Q: What does CCSD(T)//ωB97X-D3(BJ) give for gaseous TaCl3(OEt) (name: trichloro(ethoxo)tantalum) (remark: not checked against measurements)?
A: The vertical ionization energy is 7.06 eV, the adiabatic ionization energy is 6.29 eV, the vertical electron affinity is 0.73 eV, the adiabatic electron affinity is 1.69 eV and the anion vertical detachment energy is 2.42 eV.

Task: estimate the CCSD(T)//ωB97X-D3(BJ) result for gaseous SiCl3(NEtMe) (name: trichloro(ethylmethylamino)silane) (remark: not checked against measurements).
Answer: vertical ionization energy 9.14 eV, adiabatic ionization energy 8.54 eV, adiabatic electron affinity 0.13 eV and anion vertical detachment energy 2.34 eV

Task: estimate the B2GP-PLYP-D3(BJ)//ωB97X-D3(BJ) result for gaseous Mn(EtCp)(OH) (name: (ethylcyclopentadienyl)(hydroxo)manganese) (remark: not checked against measurements).
Answer: vertical ionization energy 7.90 eV, adiabatic electron affinity 0.22 eV and anion vertical detachment energy 0.48 eV

Task: estimate the PBE0-D3(BJ)//ωB97X-D3(BJ) result for gaseous Hf(vinyl)(NMe2)3 (name: tris(dimethylamido)(vinyl)hafnium) (remark: not checked against measurements).
Answer: vertical ionization energy 7.46 eV and adiabatic ionization energy 6.94 eV